Simulation summary

DFT-HSE06 gives the (001) facet of Sc$_2$Hf$_2$N$_3$ in C2/m (10.8 Å slab) a density of electronic states g(E) within roughly 0.2 eV on either side of the Fermi level of 0.311 states/eV per atom.
vdW-DF-C09 gives the (11$\bar{2}$0) facet of RbLuO$_2$ in P6$_3$/mmc (8.5 Å slab) an ionisation energy of 2.51 eV.